formula & symmetry & case & method & remark & result \\
\hline
Co5Se8 & I-4m2 & neutral O interstitial, 26-atom cell & hybrid DFT (HSE06) & - & density of states N(E) averaged over approximately E$_F$ ± 0.4 eV 0.282 states/eV per atom \\
AgInZr$_6$ & Pm$\bar{3}$, no. 200 & Mg at the In position ($\mathrm{Mg_{In}}$), 1 of 4 replaced & DFT (PBEsol) & - & density of states N(E) averaged over approximately E$_F$ ± 0.4 eV 1.003 states/eV per atom \\
Co$_7$Ge$_6$Ti$_4$ & Im$\bar{3}$m, no. 229 & Zn at the Co position ($\mathrm{Zn_{Co}}$) (4-fold site), 1 of 14 replaced & optB88-vdW & - & density of states N(E) averaged over approximately E$_F$ ± 0.4 eV 0.774 states/eV per atom \\
Sc12In3Sn & P4/mmm & Cd substituting for In (site 1 of 2), 1 in 6 & hybrid DFT (HSE06) & - & density of states N(E) averaged over approximately E$_F$ ± 0.4 eV 1.238 states/eV per atom \\
Al$_2$CuIr & Cmme, no. 67 & neutral Al antisite on the Cu site ($\mathrm{Al_{Cu}}$), 32 atoms/cell & DFT (PBEsol) & - & density of states N(E) averaged over approximately E$_F$ ± 0.4 eV 0.243 states/eV per atom \\
As$_4$Cd & P2$_1$/c, no. 14 & Pb at the As position ($\mathrm{Pb_{As}}$) (4-fold site), 1 of 24 replaced & DFT (r2SCAN) & - & density of states N(E) averaged over approximately E$_F$ ± 0.4 eV 0.116 states/eV per atom \\
CGe$_5$Si$_2$ & Cmm2, no. 35 & - & optPBE-vdW & doubtful & density of states N(E) averaged over approximately E$_F$ ± 0.4 eV 0.090 states/eV per atom \\
rhombohedral barium bismuthate & - & - & DFT (PBEsol) & - & density of states N(E) averaged over approximately E$_F$ ± 0.4 eV 0.073 states/eV per atom \\
AlB2-type titanium diboride & - & Al at the Ti position ($\mathrm{Al_{Ti}}$), 1 of 8 replaced & MS0 & - & density of states N(E) averaged over approximately E$_F$ ± 0.4 eV 0.128 states/eV per atom \\
SnTi$_3$ & Pm$\bar{3}$m, no. 221 & Hf at the Sn position ($\mathrm{Hf_{Sn}}$), 1 of 8 replaced & optB88-vdW & - & density of states N(E) averaged over approximately E$_F$ ± 0.4 eV 1.450 states/eV per atom \\
In$_3$N$_2$Y$_9$ & P$\bar{3}$m1, no. 164 & Pb at the In position ($\mathrm{Pb_{In}}$) (site 2 of 2), 1 of 6 replaced & SCAN+rVV10 & - & density of states N(E) averaged over approximately E$_F$ ± 0.4 eV 0.728 states/eV per atom \\
Ba$_3$LaMg$_4$ & P4/mmm, no. 123 & Y at the La position ($\mathrm{Y_{La}}$), 1 of 4 replaced & DFT (r2SCAN) & - & density of states N(E) averaged over approximately E$_F$ ± 0.4 eV 0.946 states/eV per atom \\
NbTaTi & P3m1, no. 156 & neutral Ta monovacancy ($\mathrm{V_{Ta}}$), 27 atoms/cell & DFT (PBEsol) & - & density of states N(E) averaged over approximately E$_F$ ± 0.4 eV 1.435 states/eV per atom \\
HfZr5NbN7 & R3m & neutral Zr vacancy (site 5 of 5), 42-atom cell & r2SCAN+SOC & - & density of states N(E) averaged over approximately E$_F$ ± 0.4 eV 0.315 states/eV per atom \\
Co$_8$RhS$_8$ & I4/mmm, no. 139 & Zn at the Co position ($\mathrm{Zn_{Co}}$), 1 of 16 replaced & hybrid DFT (HSE06) & doubtful: the cell isn't fully relaxed & density of states N(E) averaged over approximately E$_F$ ± 0.4 eV 0.246 states/eV per atom \\
YTi2Co3 & P4/mmm & - & SOGGA & - & density of states N(E) averaged over approximately E$_F$ ± 0.4 eV 0.855 states/eV per atom \\
Mg$_2$Pt & I4/mcm, no. 140 & Al at the Mg position ($\mathrm{Al_{Mg}}$), 1 of 16 replaced & HSEsol & - & density of states N(E) averaged over approximately E$_F$ ± 0.4 eV 0.279 states/eV per atom \\
Nb$_3$Pt$_2$Ta$_3$ & R32, no. 155 & - & DFT (r2SCAN) & - & density of states N(E) averaged over approximately E$_F$ ± 0.4 eV 0.971 states/eV per atom \\
Co$_7$Cu$_4$Ni & P3m1, no. 156 & Pt at the Co position ($\mathrm{Pt_{Co}}$) (site 5 of 7), with 14.3% platinum & DFT (r2SCAN) & - & density of states N(E) averaged over approximately E$_F$ ± 0.4 eV 0.676 states/eV per atom; spin polarization near the Fermi level -50.46 %; total magnetization of the cell 10.94 μ_B; max. atomic spin moment m$_s$ 1.928 μ_B \\
Zr3In & P63/mmc & Tl substituting for In (site 2 of 2), 1 in 8 & HISS & - & density of states N(E) averaged over approximately E$_F$ ± 0.4 eV 0.685 states/eV per atom \\
ZrMoSe3Te & P3m1 & S substituting for Se (site 3 of 3), 1 in 12 & DFT-LDA & - & density of states N(E) averaged over approximately E$_F$ ± 0.4 eV 0.443 states/eV per atom \\
Ir$_7$V & Fm$\bar{3}$m, no. 225 & neutral N at an interstitial site ($\mathrm{N_{i}}$), 32 atoms/cell & DFT (r2SCAN) & - & density of states N(E) averaged over approximately E$_F$ ± 0.4 eV 0.727 states/eV per atom \\
Mn$_2$NiTe$_4$ & I4$_1$/amd, no. 141 & Fe at the Ni position ($\mathrm{Fe_{Ni}}$), 1 of 4 replaced & DFT (r2SCAN) & doubtful & density of states N(E) averaged over approximately E$_F$ ± 0.4 eV 0.485 states/eV per atom; spin polarization near the Fermi level 58.11 %; total magnetization of the cell 30.19 μ_B; max. atomic spin moment m$_s$ 4.103 μ_B \\
S$_4$Se$_4$TaW$_3$ & Cm, no. 8 & Sb at the Se position ($\mathrm{Sb_{Se}}$) (site 1 of 4), with 12.5% antimony & DFT-LDA & - & density of states N(E) averaged over approximately E$_F$ ± 0.4 eV 0.280 states/eV per atom \\
AgCu$_2$Ni & P4/mmm, no. 123 & neutral Cu monovacancy ($\mathrm{V_{Cu}}$), 32 atoms/cell & AM05 & - & density of states N(E) averaged over approximately E$_F$ ± 0.4 eV 0.786 states/eV per atom \\
Ir$_2$Rh$_3$ & P$\bar{1}$, no. 2 & neutral Rh monovacancy ($\mathrm{V_{Rh}}$) (site 3 of 3), 30 atoms/cell & DFT-LDA & - & density of states N(E) averaged over approximately E$_F$ ± 0.4 eV 1.184 states/eV per atom \\
N$_3$Ti$_4$ & I4/mmm, no. 139 & - & N12 & - & density of states N(E) averaged over approximately E$_F$ ± 0.4 eV 0.567 states/eV per atom \\
MoRu$_2$Si & P4/mmm, no. 123 & neutral Mo monovacancy ($\mathrm{V_{Mo}}$), 32 atoms/cell & vdW-DF3-opt1 & - & density of states N(E) averaged over approximately E$_F$ ± 0.4 eV 0.632 states/eV per atom \\
Ge$_3$LaRu & I4mm, no. 107 & Si at the Ge position ($\mathrm{Si_{Ge}}$) (5-fold site), 1 of 15 replaced & r2SCAN+rVV10 & - & density of states N(E) averaged over approximately E$_F$ ± 0.4 eV 0.368 states/eV per atom \\
CsCl-type CoSi & Pm-3m & Cu substituting for Co, 1 in 16 & DFT (r2SCAN) & - & density of states N(E) averaged over approximately E$_F$ ± 0.4 eV 0.469 states/eV per atom; spin polarization near the Fermi level -58.34 %; total magnetization of the cell 12.92 μ_B; max. atomic spin moment m$_s$ 0.984 μ_B \\
Pt$_{12}$VZn$_3$ & P4/mmm, no. 123 & Ni at the Pt position ($\mathrm{Ni_{Pt}}$) (site 2 of 5), with 4.17% nickel & N12 & - & density of states N(E) averaged over approximately E$_F$ ± 0.4 eV 0.845 states/eV per atom \\
Al$_7$Au$_{16}$Ge & P4/mmm, no. 123 & large pair separation & hybrid DFT (HSE06) & - & density of states N(E) averaged over approximately E$_F$ ± 0.4 eV 0.214 states/eV per atom \\